DFT results

Crystal, Space group, System, Method, Remark, Result
tetragonal AgInSe4Si, I-4, -, DFT (PBEsol), -, theoretical bandgap energy 1.15 eV
rhombohedral Mo2O6TiV, R3, "(0001) biaxial strain, ε = +2.4%", r²SCAN+D3(BJ)-ATM, "doubtful: the cells may be in different spin or electronic states, so their differences needn't come from the stated change", net magnetic moment μ 0.52 μB per atom
tetragonal Al3Cu4Mo, P4/mmm, -, hybrid DFT (HSE06), without LO-TO splitting, highest-frequency Γ mode without LO–TO splitting 351 cm-1
trigonal ordered Cd0.75Zn0.25S0.125Se0.875, P3m1, -, DFT (PBEsol), -, CBM effective mass 0.07 mₑ